## amorphous InGaZnO4 of low density (5.53 g/cm³), In atom (neighbours O at 2.10, 2.11, 2.14 and 2.15 Å; H at 1.86 Å; nearest metal Zn at 3.03 Å; 1.86 Å from the defect) at interstitial H (charge -1; as H on metal; nearest metals In at 1.9 Å, In at 2.3 Å, Ga at 3.2 Å, In at 3.2 Å and In at 3.3 Å)
LAK on r²SCAN geometries results
remark: such values missed their lab check, which had only other elements; a learned potential made the glass; usually not the lowest form at this charge
quadrupole coupling C_Q of ¹¹⁵In: -108 MHz
field-gradient asymmetry η: 0.48